Calculated properties

| compound | symmetry | case | method | remark | result |
|---|---|---|---|---|---|
| Fe₂Y₃ | P6₃/m, #176 | - | PBE | - | density of states within about 0.4 eV of the Fermi level 1.142 states/eV per atom; spin polarisation near the Fermi level -28.03 %; largest spin moment on one atom 1.059 μB |
| Cu (copper) | - | - | RPBE | - | density of states within about 0.4 eV of the Fermi level 0.273 states/eV per atom |
| TiZrSi₂ | Pm, #6 | - | SCAN | doubtful: the average over energy may be far from the value at the Fermi level itself, and can even change the other way | density of states within about 0.4 eV of the Fermi level 0.339 states/eV per atom |
| TiTaSi4 | F222 | - | PBEsol | - | density of states within about 0.4 eV of the Fermi level 0.274 states/eV per atom |
| Al₂TiZrSb₂ | F222, #22 | As incorporated on the Sb sublattice, x_As = 8.33% | PBE | - | density of states within about 0.4 eV of the Fermi level 0.475 states/eV per atom |
| CaSr | P4/mmm, #123 | neutral missing Sr atom, 32-site supercell | PBEsol | - | density of states within about 0.4 eV of the Fermi level 1.268 states/eV per atom |
| NbTiHfN₃ | I4mm, #107 | - | r2SCAN+rVV10 | - | density of states within about 0.4 eV of the Fermi level 0.331 states/eV per atom |
| Cd₃ZnHfSrSb₄ | Pm, #6 | - | LAK | - | density of states within about 0.4 eV of the Fermi level 0.309 states/eV per atom |
| orthorhombic iron ditelluride | - | - | rSCAN | - | density of states within about 0.4 eV of the Fermi level 0.120 states/eV per atom |
| NiAl2 | P-3m1 | - | r2SCAN | - | density of states within about 0.4 eV of the Fermi level 0.408 states/eV per atom |
| CuS (cupric sulfide) | Cmcm, #63 | - | LDA | - | density of states within about 0.4 eV of the Fermi level 0.292 states/eV per atom |
| Ni₂CoSi₆ | P3̄m1, #164 | Au incorporated on the Co sublattice, substituted fraction x = 1/4 | LDA | - | density of states within about 0.4 eV of the Fermi level 0.274 states/eV per atom |
| Pd₂PtTiSi₄ | Pm, #6 | neutral antisite Si on the Pt sublattice, 32-site supercell | MS2 | - | density of states within about 0.4 eV of the Fermi level 0.400 states/eV per atom |
| NbTaSe₂Te₂ | P6̄m2, #187 | Sb incorporated on the Se sublattice, substituted fraction x = 1/8 | PBE | - | density of states within about 0.4 eV of the Fermi level 0.736 states/eV per atom |
| Ir₂CoSi₆ | P3̄m1, #164 | Ga incorporated on the Si sublattice (next to 4 Ir and 6 Si), substituted fraction x = 1/24 | PBE | - | density of states within about 0.4 eV of the Fermi level 0.363 states/eV per atom |
| Nb2WMoSe8 | Pmm2 | Cl substituting for Se (site 2 of 4), 1 in 16 | MS2 | - | density of states within about 0.4 eV of the Fermi level 0.310 states/eV per atom |
| FeB-type titanium monosilicide | - | Mg incorporated on the Ti sublattice, x_Mg = 12.5% | LDA | - | density of states within about 0.4 eV of the Fermi level 0.467 states/eV per atom |
| AlIn | P4/mmm | Zn substituting for In, 1 in 16 | PBE | - | density of states within about 0.4 eV of the Fermi level 0.475 states/eV per atom |
| Co₆NbTa | P4/mmm, #123 | neutral missing Nb atom, 32-site supercell | PBE | - | density of states within about 0.4 eV of the Fermi level 1.053 states/eV per atom; spin polarisation near the Fermi level -58.15 %; net spin moment of the cell 18.5 μB; largest spin moment on one atom 1.125 μB |
| ω-titanium | - | - | rev-vdW-DF2 | - | density of states within about 0.4 eV of the Fermi level 1.185 states/eV per atom |
| MoW₂NbS₈ | P6̄m2, #187 | - | SCAN | doubtful | density of states within about 0.4 eV of the Fermi level 0.181 states/eV per atom |
| AlGaCO | P3m1, #156 | Zn incorporated on the Al sublattice, substituted fraction x = 1/9 | AM05 | - | density of states within about 0.4 eV of the Fermi level 0.094 states/eV per atom |
| beta-elemental tin | I4₁/amd, #141 | substitutional Al dopant, x_Al = 12.5% | r2SCAN | - | density of states within about 0.4 eV of the Fermi level 0.443 states/eV per atom |
| In₆Au₄K | P6̄m2, #187 | Cd incorporated on the In sublattice (4-fold site), x_Cd = 16.7% | WC | - | density of states within about 0.4 eV of the Fermi level 0.333 states/eV per atom |
| hcp Ru | P63/mmc | Co substituting for Ru, 2.78% Co | PBE | doubtful: the k-mesh, or the interpolation on it, may be too coarse | density of states within about 0.4 eV of the Fermi level 0.844 states/eV per atom |
| ZrTaS₄ | P2/m, #10 | neutral missing Ta atom, 24-site supercell | LDA | - | density of states within about 0.4 eV of the Fermi level 0.237 states/eV per atom |
| Mo2GaC MAX phase | P63/mmc | neutral O interstitial, 32-atom cell | r2SCAN | - | density of states within about 0.4 eV of the Fermi level 0.511 states/eV per atom |
| NbTi₂Hf₂C₃N₂ | Imm2, #44 | - | PBEsol | - | density of states within about 0.4 eV of the Fermi level 0.306 states/eV per atom; energy of mixing from Hf2Ti2NbN5 and Hf2Ti2NbC5 in the Imm2 structure -41.46 meV/atom |
| Si₂GeC | P4̄m2, #115 | - | LDA | - | density of states within about 0.4 eV of the Fermi level 0.189 states/eV per atom |
| Co₂Fe₅ | Fmmm, #69 | +1.2% in-plane biaxial strain, (001)-oriented (pseudocubic {110}) | WC | - | density of states within about 0.4 eV of the Fermi level 0.877 states/eV per atom; spin polarisation near the Fermi level -33.50 %; largest spin moment on one atom 2.663 μB |
| Nb₂Ta₂C₃ | R3m, #160 | vanadium incorporated on the Ta sublattice (3-fold site), substituted fraction x = 1/8 | PBE | - | density of states within about 0.4 eV of the Fermi level 0.376 states/eV per atom |
| NiCo₃Si₈ | Pm3̄m, #221 | - | LAK | doubtful | density of states within about 0.4 eV of the Fermi level 0.279 states/eV per atom |